DFT results

Compound	Symmetry	Case	Theory	Remark	Result
Rh/Ir(2 ML)/Rh(111) with the overlayer pseudomorphic, single adatom	-	-	RPBE	not checked against measurements; the added element's arrangement is assumed	hopping barrier along the easiest diffusion direction 0.205 eV
InGaZnO₄ (amorphous, quench rate = 270 K/ps)	-	O atom (bonded to 2 In, 1 Ga and 1 Zn; 3.41 Å from the defect) at an O vacancy holding one H (charge +1; as H on metal; the missing O was bonded to 2 In and 2 Zn; nearest metals Zn at 1.8 Å, Zn at 1.8 Å, In at 2.6 Å, In at 2.7 Å and Ga at 2.8 Å)	r2SCAN meta-GGA	not checked against measurements; a learned potential made the glass; without the cell's charged background, about 0.2 eV higher per unit of positive charge; with the core hole its sign may differ	initial-state ΔBE(O 1s) vs. the O mean in the defect-free film 0.06 eV; initial-state oxygen 1s core-electron binding energy minus that of the same atom without the defect 0.09 eV
Mg	No. 229	r2SCAN structure	HSE06 hybrid DFT	the lattice has imaginary phonons at 295 K in one or more functionals	ballistic conductance per unit area across the (001) plane 0.845 ×10¹⁵ S/m²; ballistic conductance per unit area across the (110) plane 0.863 ×10¹⁵ S/m²; ballistic conductance per unit area across the (111) plane 0.873 ×10¹⁵ S/m²
hydroxylated m-ZrO₂(-111) with 4.5 bridging OH/nm²	-	band of the antisymmetric Si-C stretch of CH3 bonded to Si (mixed with the rock of CH3 bonded to Si; one mode per cell) at the reacting site after the step O-H* + SiMe3(NMe2) → O-SiMe3* + HNMe2, 1.3 nm² cell	r²SCAN+rVV10	not checked against measurements; the product may have lower forms	surface-normal component of the infrared intensity per cell 0.1 km/mol
gaseous Zr(NMe2)4(OMe2)	-	-	PBE0-D3(BJ)	-	total dipole moment 3.17 D; energy of the highest-lying occupied molecular orbital -5.19 eV; theoretical H-L gap 4.84 eV; vibrational zero-point energy 1066.9 kJ mol⁻¹; standard-state entropy at 298 K 713 J/(mol K); harmonic IR peak position of the most intense band 2950 1/cm
Mo	No. 229	Mo vacancy at the unstable stacking fault for 1/2[1-11](110) slip	r2SCAN meta-GGA	-	ΔV_rel at a site remote from the fault plane -5.8 Å^3
the gas-phase reaction Ti(SiMe3)(NMe2)3 → Ti(NMe2)3 + SiMe3	-	-	a collision-limit estimate on PBE0-D3(BJ)	not checked against measurements	log10 of an upper bound on the high-pressure rate constant in s⁻¹ at 200 °C -4.6; log10 of an upper bound on the high-pressure rate constant in s⁻¹ at 300 °C -0.3; log10 of an upper bound on the high-pressure rate constant in s⁻¹ at 400 °C 2.6
an O vacancy near the interface of orthorhombic Hf0.5Zr0.5O2(100) on amorphous SiO2	-	1.8 Å into the orthorhombic Hf0.5Zr0.5O2 from interface 1, at a site bonded to 2 Hf + 1 Zr	HSE06 hybrid DFT	one site in one model; a metastable level; this method missed its lab check	vertical level above valence band of orthorhombic Hf0.5Zr0.5O2 (charge 0 to -1) 5.83 eV; relaxation energy after the vertical transition from charge 0 to -1 0.58 eV; vertical level above valence band of orthorhombic Hf0.5Zr0.5O2 (charge -1 to 0) 4.27 eV; relaxation energy after the vertical transition from charge -1 to 0 0.98 eV; 1D configuration coordinate offset ΔQ, charge states 0/-1 2.7 amu^½ Å